Simulation summary

We ran MGGAC on cubic Hf$_4$NiPd$_7$Sn$_4$ (No. 215) and found that its density of states within about 0.4 eV of the Fermi energy is 0.381 states/eV per atom.
When trigonal CrTe$_3$Se$_8$ (No. 164) is calculated with rev-vdW-DF2, the heat of formation is -0.1 eV/atom.